First-principles data

| Compound | Case | Functional | net Bader charge of the adsorbate [e] | Adsorption-induced change in vacuum level, ΔE_vac [eV] |
|---|---|---|---|---|
| EtOH adsorbed on AlN(10-10), with one F on each top Al and one H on each top N | coverage 1.08 × 10¹⁴ cm⁻², molecular state | r2SCAN+rVV10 | 0.04 | -0.75 |